KO (Cmce), +0.75% uniaxial strain along [100]
functional: HSE06
calculated minimum direct band gap: 4.103 eV
directionally averaged hole effective mass (harmonic mean): 4.023 m₀
E<sub>strain</sub>: 0.135 meV/atom
applied uniaxial stress (σ > 0 for tension): 0.428 GPa